{"formula": "β-Nb2N", "sg": "P-31m", "xc": "GGA-PBE", "average volume per atom [A^3/atom]": 14}
{"formula": "cupric oxide (CuO)", "case": "(101) surface slab, ~10 Å thick", "xc": "GGA-PBEsol", "average DOS within approximately ±0.2 eV of the Fermi level [states/eV per atom]": 0.613}
{"formula": "AlInN2", "sg": "P3m1", "xc": "MACE-MPA-0 (machine-learned potential)", "remark": "doubtful: the cell and its end members may not have kept one structure", "energy relative to the composition-weighted average of AlN and InN in their P63mc forms [meV per atom]": 104.8}
{"formula": "trigonal ScInAl₂N₄ (scandium indium aluminum nitride)", "sg": "P3m1", "case": "neutral antisite scandium on the aluminum sublattice (site 2 of 2), 32 atoms/cell", "xc": "r²SCAN", "computed widest DOS gap near the Fermi level E_F [eV]": 2.025, "computed energy gap between occupied and unoccupied states [eV]": 2.025}
{"formula": "orthorhombic Ru₂CoCu intermetallic", "sg": "Pmmm", "case": "(110) facet, 6.3 Å slab", "xc": "GGA-PBEsol", "remark": "doubtful", "surface energy γ [J/m²]": 2.2}
{"formula": "Bi2Sb2Se3Te3", "sg": "Cm", "case": "(010) surface, 8.4 Å film", "xc": "GGA-PBE", "⟨d_NN⟩ [Å]": 2.728, "film thickness (nucleus to nucleus) [Å]": 9.537, "min. internuclear distance [Å]": 2.567}
{"formula": "Cd", "sg": "I4/mmm", "case": "(001) surface, 13.1 Å film", "xc": "r²SCAN", "electron work function [eV]": 3.8, "experimental value": "Cd (hcp, P63/mmc): work function 4.08 eV"}
{"formula": "Mn2P2As3Cl3", "sg": "P31m", "case": "sheet, 1 layer", "xc": "GGA-PBEsol", "average DOS within approximately ±0.2 eV of the Fermi level [states/eV per atom]": 0.278, "spin polarization P close to the Fermi level [%]": 99.99, "largest single-site spin moment (m_max) [μB]": 3.695}